A sheet of In6Te3Se2S was studied in r2SCAN, where its calculated bandgap energy equals 1.22 eV.
ordered CdSe0.75Te0.25 [Cm] (+1.12% shear strain between [010] and [100]) was studied in PET-OMAD-S (machine-learned potential), where its strain-induced change in total energy equals 0.122 meV per atom and its shear stress σ_s equals 0.114 GPa.
A sheet of NbSSe was studied in WC, where its electronic density of states near the Fermi level (within about 0.2 eV) equals 0.929 states/eV per atom.
Within LDA, NbCoCu [Imma] (+1.6% biaxial strain in the (001) plane, other dimensions held) is found to have a calculated bandgap energy of 0.00 eV.
LuNi2B2C [I4/mmm] (at 6 GPa) was studied in PBEsol, where its electronic density of states near the Fermi level (within about 0.2 eV) equals 0.479 states/eV per atom.
CdMnSSe [P3m1] (no spin) was studied in PBE, where its unit-cell parameter a equals 3.939 Å, its c equals 6.597 Å, its density equals 5.214 g/cc and its mean NN distance equals 2.326 Å.
LiNbBr6 [R-3] was studied in PBEsol, where its average volume per atom equals 27.1 Å^3/atom.
ordered AlAs0.5Sb0.5 [P3m1] was studied in MACE-MPA-0 (machine-learned potential), where its average volume per atom equals 26.4 Å^3/atom.
Within r2SCAN, TiCu [P-6m2] (-1.6% biaxial strain in the (0001) plane) is found to have an electronic density of states near the Fermi level (within about 0.2 eV) of 0.948 states/eV per atom and a Fermi velocity averaged over the Fermi surface of 3.324 10⁵ m/s.
TlAsGe2N4 [I-4] (at 4 GPa) was studied in PET-OMat-S (machine-learned potential), where its average volume per atom equals 13.8 Å^3/atom.
Within PBE0@PBE, ordered Ge0.25Si0.75 [P3m1] (+2.4% biaxial strain in the (0001) plane) is found to have a calculated bandgap energy of 1.35 eV.
Within PET-MAD-S 1.6 (machine-learned potential), Pb3MgS4 [R-3m] (remark: without LO-TO splitting) is found to have an ω_max(Γ) of 302 1/cm.
TiN was studied in r2SCAN, where its C44 equals 177.2 GPa, its ν_VRH equals 0.224, its isotropic aggregate V_P equals 10.20 km/s, its polycrystalline transverse sound velocity equals 6.079 km/s and its Debye temperature from elastic wave velocities equals 945.0 K. As measured, it has a C44 of 163 GPa (cubic), a Poisson's ratio of 0.19 (polycrystal, 298 K), a longitudinal speed of sound of 9.4 km/s (Brillouin scattering), a transverse speed of sound of 5.72 km/s (Brillouin scattering) and a Debye temperature of 636 K (rock-salt (B1)).
Within PBE+U, GdSmIr2B8 [I4/mmm] is found to have a formation energy from the elements of -0.61 eV/atom.
Ta2V2C3Si [R3m] was studied in r²SCAN+rVV10, where its electronic density of states near the Fermi level (within about 0.2 eV) equals 0.555 states/eV per atom.
HfO2 [Pca21] (+2% biaxial strain in the (001) plane) was studied in PBEsol, where its maximum first-shell bond length around oxygen equals 2.281 Å and its out-of-plane strain ε_⊥ for the (001) orientation equals -1.196 %.